First-principles data

PtPdSi (space group I-4m2)
functional: SevenNet-l3i5 (machine-learned potential)
remark: doubtful
atomic volume: 15.7 A^3/atom

Ga2InP3(010) (space group Imm2), thickness t = 17.7 Å
functional: revPBE
remark: doubtful: it includes the strain energy of another functional's geometry
surface energy: 0.60 J/m²

ordered CoSi0.25Ge0.75 (space group R3), Sb_Si defect, 1 out of 4
functional: DFT (PBE)
computed ε(lowest unoccupied) − ε(highest occupied): 0.000 eV

Ge2STe (space group Cm), (010) surface, 8.1 Å film
functional: DFT (PBE)
surface energy: 0.19 J/m²

CuPt-ordered GaP0.5As0.5
functional: DFT-LDA
remark: doubtful: it includes the strain energy of another functional's geometry
E_f: -0.36 eV per atom

MgH2O2, Li_Mg defect in a sheet, 1 out of 7
functional: WC
total spin moment m_s of the cell: 1 μB
maximum spin magnetic moment on a single atom: 0.066 μB

GeSb2Se2Te2 (space group R-3m)
functional: DFT (PBEsol)
unit-cell edge length a: 4.090 angstrom
lattice parameter c: 38.14 angstrom

PbSb2O6-type CaSb2O6 (space group P-31m), N_O defect, 16.7% N doping
functional: DFT-LDA
total spin moment m_s of the cell: 1 μB
maximum spin magnetic moment on a single atom: 0.623 μB

Co2B(101) (space group I4/mcm), thickness t = 7.9 Å
functional: DFT-LDA
electron work function: 5.10 eV

Ga4Na, (100) film, roughly 8 Å in thickness, outermost Ga sites occupied by In
functional: DFT (PBEsol)
⟨d_NN⟩: 2.715 angstrom
separation of the outermost nuclei along the surface normal: 7.447 angstrom
minimum distance d_min from a substitution site to any atom in the rest of the slab: 2.706 angstrom

WSSe (space group Pm)
functional: PBE+D3(BJ)
E_f: -0.76 eV per atom

Pd, (110) film, about 8 Å thick, with Pt for the outermost Pd
functional: DFT (PBEsol)
density of electronic states g(E) within roughly 0.2 eV on either side of the Fermi level: 2.305 states/eV per atom